Simulation summary

According to r2SCAN+rVV10, the (001) surface of ScSbS3 (P21/m) has an EA (semi-local DFT) of 4.82 eV and a semi-local DFT ionization potential (IP) of 5.71 eV.

At the r²SCAN level, the (0 1 0) face of hafnium tin oxide (HfSnO<sub>3</sub>) (No. 55) shows an EA (semi-local DFT) of 1.99 eV and a semi-local DFT ionization potential (IP) of 4.78 eV.

At the r2SCAN+rVV10 level, the (0 1 0) face of orthorhombic perovskite NaZnF<sub>3</sub> (remark: from the mean of two faces 0.9 eV apart; about 0.6 eV more on a face of like energy) shows an EA (semi-local DFT) of 2.36 eV and a semi-local DFT ionization potential (IP) of 6.99 eV.

According to r²SCAN, the (1 1 0) face of ordered Mg<sub>0.75</sub>Cd<sub>0.25</sub>S (No. 215) has an EA (semi-local DFT) of 3.43 eV and a semi-local DFT ionization potential (IP) of 6.72 eV.

According to r2SCAN+rVV10, the (0001) face of SrAl<sub>2</sub>Sb<sub>2</sub>O<sub>7</sub> (No. 155) (remark: about 0.9 eV more on a face of like energy) has an EA (semi-local DFT) of 1.46 eV and a semi-local DFT ionization potential (IP) of 5.10 eV.

At the r2SCAN+rVV10 level, the (0 0 1) face of lithium zirconium sulfide (Li<sub>2</sub>ZrS<sub>3</sub>) (No. 12) (remark: about 1.3 eV more on a face of like energy) shows an EA (semi-local DFT) of 2.81 eV and a semi-local DFT ionization potential (IP) of 4.55 eV.

According to r2SCAN+rVV10, the (1 0 0) face of rubidium chromium vanadium oxide (RbCrV<sub>2</sub>O<sub>7</sub>) (No. 13) has an EA (semi-local DFT) of 2.25 eV and a semi-local DFT ionization potential (IP) of 3.56 eV.